Computed values

| Formula | Symmetry | Case | Functional | Remark | Result |
|---|---|---|---|---|---|
| amorphous MoO3 with 4.1 OH per nm² (a model of molybdenum's native oxide) | - | reaction Ru(C6H6)(chd) → C12H13Ru* + H* (by C-H scission; Ru(C6H6)(chd) = (benzene)(1,3-cyclohexadiene)ruthenium), 1.46 nm² cell, gas at 10 Pa | transition-state theory on optB88-vdW//r2SCAN+rVV10 | r2SCAN+rVV10 missed its lab check on sticking probabilities; a lower path may exist; an upper limit; its electronic state is in doubt; one patch of a glass that a learned potential made; with estimated vibrations | log10 of the rate constant from the adsorbed state in s⁻¹ at 250 °C -1.8 |
| gaseous RhS2 | - | name: rhodium disulfide | r2SCAN-D4//ωB97X-D3(BJ) | the doublet is spin-contaminated, so the true gap may differ much; a ground state's spin is unsure; a species has a lower, rearranged form | change in electronic energy from quartet to doublet 0.04 eV |
| single sulfur atom on a perfect, unsupported monolayer of hexagonal BN | - | - | transition-state theory on RPBE-D3(0) on r2SCAN+rVV10 geometries | not checked against measurements; bonds of the sheet break open; the atom probably desorbs more easily than it passes; rough, by a factor of ten or more; no tunnelling | log10 k (k in s⁻¹) for crossing the sheet's penetration barrier at 25 °C, starting from the landing site -88.2; log10 k (k in s⁻¹) for crossing the sheet's penetration barrier at 400 °C, starting from the landing site -32.4 |
| the gas-phase silylation SiCl4 + SiH2Cl2 → SiHCl2SiCl3 + HCl | - | - | ωB97X-D3(BJ) | - | reacting Si-Cl bond length in reactant 1 2.02 Å; Mayer's bond order for the reacting silicon-chlorine bond in the first-listed reactant 1.25; first reactant's Hirshfeld charge on silicon 0.34 e; second reactant's reacting H–Si bond length 1.47 Å; Mayer bond order (MBO) of the reactive H–Si bond in the second reactant 0.94 |
| atomic F adsorbed on Mo(110) precovered with 10.7 C per nm² | - | 1.12 nm² cell | rev-vdW-DF2 | the surface itself rearranges; the layer rearranges into a lower form than its reference; may include a further rebuilding of the surface | net Bader charge of the adsorbate -0.63 e; adsorption-induced work function change 0.37 eV; highest adsorbate normal-mode frequency (harmonic approximation) 566 cm⁻¹ |
| model 4 of the SiO2/Si(001) interface | - | O atom (bonded to 2 Si at 1.60 Å with an angle of 148°; 3.4 Å from the defect's centre; 6.6 Å into the amorphous SiO2 from the interface) at a Si dangling bond (backed by three O) (charge 0; spin moment 1 μB; 3.3 Å into the amorphous SiO2 from the interface) in a stack | HSE06 ΔSCF | atoms' shifts narrowly missed their lab check; one small model of the interface; the mean of any spin-split line | O 1s core-level shift relative to the same atom in the defect-free structure 0.00 eV |
| Re2Al | I4/mmm | Al vacancy | RPBE + dilute-defect thermodynamics | not checked against measurements | effective defect formation energy in the stoichiometric compound at low temperature 2.62 eV |
| amorphous indium gallium zinc oxide with an atomic ratio of In:Ga:Zn = 3:1:1 | - | 98 O atoms, defect-free, quenched sample 4 | r2SCAN | not checked against measurements; a learned potential made the glass | standard deviation of per-atom O 1s binding-energy shifts in the initial-state approximation 0.33 eV; most negative deviation of the initial-state oxygen 1s binding energy from its mean -0.82 eV; highest initial-state O 1s binding energy minus the mean for the same atoms 0.81 eV |